Calculated properties

[MACE-MPA-0 (machine-learned potential)] SrBaKRbI6 (R3, rhombohedral): ΔE_f = -1.80 eV atom⁻¹
[AM05] HfTi2Os3Al6 (Imm2): ΔE_f = -0.49 eV atom⁻¹